{"formula": "TiICl2", "sg": "P1", "xc": "r2SCAN+U", "largest atomic moment [μB]": 0.86, "magnetisation [T]": 0.09, "lead of parallel spins over the best other order [meV per magnetic atom]": 1}
{"formula": "ZrCo4Si2", "sg": "P42/mnm", "xc": "r2SCAN", "largest atomic moment [μB]": 1.54, "magnetisation [T]": 0.76, "size of the spin polarisation at Fermi level [%]": 23, "lead of parallel spins over the best other order [meV per magnetic atom]": 19}